First-principles data

compound, symmetry, functional, result
CoNi3B4, Cm, r2SCAN meta-GGA, mean nearest-neighbour (NN) distance of nickel for a coordination number of 7 2.137 Å; mean nearest-neighbour (NN) distance of cobalt for a coordination number of 7 2.121 Å
Hf2ZrNi3PdAs4, Cm, HSE06 hybrid DFT, mean nearest-neighbour (NN) distance of nickel for a coordination number of 7 2.494 Å; mean nearest-neighbour (NN) distance of palladium for a coordination number of 7 2.605 Å